DFT results

Nb5Ti2ScS12 (P321, No. 150) by r2SCAN => magnetic moment 0.0 μ_B/atom
Zn3Ag2SiAs4 (I-42m, No. 121) by r2SCAN+rVV10 => magnetic moment 0.0 μ_B/atom
Ge2NbO6 (P21/c, No. 14) by r2SCAN => D_calc 4.21 g/cm^3, formation energy with respect to competing phases 119 meV atom⁻¹, cohesive energy per atom 5.54 eV per atom
MnCr2 (11-21) surface (P-3m1, No. 164) by r2SCAN+rVV10 => work function 3.9 eV
MoV (210) surface (Fd-3m, No. 227) by r2SCAN => work function 4.1 eV
Nb7V2O9 (P4/mmm) by r2SCAN => magnetic moment 0.0 μ_B/atom
WZn2O5 (P-1, No. 2) by r2SCAN => formation energy per atom -2.0 eV per atom
Na2LaSe (P4/nmm) by PBEsol => computed energy gap 0.0 eV